According to r²SCAN+rVV10, the band of the Si-O stretch of OH bonded to Al and Si (one mode per cell) at the reacting site before the step Al-O-H* + HfCl4 → Al-O-HfCl3* + HCl (earlier: AlMe3 monomer binds at O-H and loses Me as CH4, then H2O replaces the grafted group's Me with OH, releasing CH4 (twice)) on hydroxylated α-cristobalite SiO2(101) (single silanols, 4.9 OH/nm²) (computational cell 1.6 nm² in area) (remark: less sure, as it couples to atoms that were held) has a band composition (share of the assigned motion) of 80 %. According to r²SCAN+rVV10, the band of the Al-O stretch of OH bonded to two Al (mixed with the bend of OH bonded to two Al; one mode per cell) at the reacting site after the step O-H* + SiPh(OMe)3 → O-SiPh(OMe)2* + MeOH on hydroxylated α-Al2O3(0001), with 15.3 bridging OH per nm² (1.4 nm² cell) (remark: the product may have lower forms; less sure, as it couples to atoms that were held) has a band composition (share of the assigned motion) of 64 %.